Computed values

Cu2S3Si (Cmc2_1, no. 36), under biaxial strain of +2.25% in the (010) plane, other dimensions fixed | DFT-r2SCAN | εs: 10.0
GeHfLiRh (F-43m, no. 216) | DFT-HSE06 | formation enthalpy: -0.90 eV atom⁻¹